Y3AuAl3Si2 (10-10) surface (space group No. 189), 12.0 Å slab by HSE06 hybrid DFT => work function 2.8 eV
RuIr2Co (110) surface (space group No. 123), 3.8 Å slab by HISS (remark: doubtful) => work function 4.9 eV
MoPtPd (space group Imm2), (010) surface, 9.8 Å film by DFT (PBEsol) => work function 4.9 eV
SrPdZnSn2, (100)-oriented film, approximately 9 Å thick, indexed in the ordered unit cell, with Ni on the outermost Pd sites by HSE06 hybrid DFT => work function 3.8 eV
MgMnSi (100) surface (space group No. 129), 3.8 Å slab by DFT-LDA => work function 4.2 eV
Ti7Ni3 (space group P63mc), (10-10) surface, 13.5 Å film by HSE06 hybrid DFT => work function 3.3 eV
Ga2V2O7 (010) surface (space group No. 12), 4.3 Å slab by DFT-LDA => work function 4.6 eV
B19 WIr (001) surface (space group No. 51), 4.8 Å slab by DFT-LDA => work function 5.4 eV
Au2Ag7Ga2 (010) surface (space group No. 12), 4.0 Å slab by HSE06 hybrid DFT => work function 4.1 eV
HfPd2Au (110) surface (space group No. 123), 7.3 Å slab by BLYP => work function 4.2 eV
Ti2In3 (100) surface (space group No. 83), 10.1 Å slab by r2SCAN meta-GGA => work function 4.1 eV
Sr2Ag (001) surface (space group No. 12), 22.5 Å slab by r2SCAN meta-GGA => work function 2.6 eV
AmP (001) surface (space group No. 225), 11.2 Å slab by r2SCAN meta-GGA => work function 3.9 eV
Sr2CaMg3, (110)-oriented film, approximately 9 Å thick, indexed in the ordered unit cell, with Ba on the outermost Ca sites by HSE06 hybrid DFT => work function 2.8 eV
FeCo5Ga6 (001) surface (space group No. 71), 12.0 Å slab by HISS => work function 4.7 eV
CaNbB4 (11-20) surface (space group No. 191), 6.2 Å slab by r2SCAN meta-GGA => work function 3.6 eV
Dy2AuAl6Si4 (10-11) surface (space group No. 166), 3.6 Å slab by DFT (PBEsol) (remark: not the ground state) => work function 4.2 eV
Pt2Pd2Ni5 (100) surface (space group No. 12), 20.8 Å slab by DFT (PBEsol) => work function 4.9 eV
Ba4TeI4 (001) surface (space group No. 12), 10.3 Å slab by r2SCAN meta-GGA => work function 2.4 eV
Hf5C4N (001) surface (space group No. 87), 4.6 Å slab by HSE06 hybrid DFT => work function 2.6 eV
MnCoSn4 (100) surface (space group No. 97), 12.9 Å slab by DFT-LDA => work function 4.5 eV
CoCu2 (11-20) surface (space group No. 187), 7.4 Å slab by r2SCAN+rVV10 => work function 4.5 eV
TaNb6 (100) surface (space group No. 139), 6.5 Å slab by HSE06 hybrid DFT (remark: doubtful: the cells may differ in a second way, such as a distortion that only some of them made, so their differences needn't come from the stated change) => work function 3.6 eV
BiSb3S3Te3, magnesium-on-bismuth substitution (MgBi) in a sheet, 1 of 4 replaced by HSE06 hybrid DFT (remark: doubtful) => work function 5.5 eV
Mg4PdAu2 (space group R-3m), (0001) surface, 21.9 Å film by r2SCAN+SOC => work function 3.4 eV
Fe4Rh5Zn (110) surface (space group No. 123), 4.2 Å slab by r2SCAN meta-GGA => work function 4.7 eV
CaZn2GaAl (100) surface (space group No. 44), 6.1 Å slab by r2SCAN+rVV10 => work function 3.8 eV
RuPdAs (110) surface (space group No. 216), 10.1 Å slab by HSEsol+SOC => work function 4.8 eV
Ir2CoPt (11-20) surface (space group No. 160), 6.7 Å slab by HISS (remark: doubtful) => work function 4.6 eV
SrCuGaN (100) surface (space group No. 129), 15.0 Å slab by DFT (PBEsol) => work function 2.9 eV
Mg4GaSn5 (110) surface (space group No. 123), 9.4 Å slab by HISS => work function 4.0 eV
MgY5Sc4 (110) surface (space group No. 123), 9.7 Å slab by HSEsol => work function 2.8 eV